Calculated properties

Formula	Space group	Theory	ε′(633 nm)	Imaginary part of the relative permittivity at 633 nm
La2Zn3Sn3	Pmmm	r²SCAN	-13	22
CaLaY2As4	P2/m	r2SCAN+rVV10	4.0	6.5
ScCu4ZnAl2	R-3m	r²SCAN	-5.7	15
Sr2Rh5Si4	Fmmm	r²SCAN	0.09	11
Zr4Pt	I4/mmm	r²SCAN	-7.0	22
Sc4NiPd	F-43m	r²SCAN	2.9	21
Ag4AuZn5	P4/mmm	r²SCAN	-12	3.7
BaNi2Sb2	C2/m	r²SCAN	-2.5	8.3
Hf4SnC3	P63/mmc	r²SCAN	1.2	20
Fe3Ir	Fm-3m	r²SCAN	-3.4	24
Sr2Pd4CuGe3	P-4m2	r²SCAN	-8.2	10
MgRhAl3	Pnma	r²SCAN	-11	24